Ca3PtBi2 (Pnma)
functional: r2SCAN+rVV10
ω_p: 0.35 eV
v_F,rms: 2.33 ×10⁵ m/s
minimum plasma frequency: 0.26 eV
maximum plasma frequency: 0.49 eV
resistivity–mean free path product along the best axis: 533 ×10⁻¹⁶ Ω m²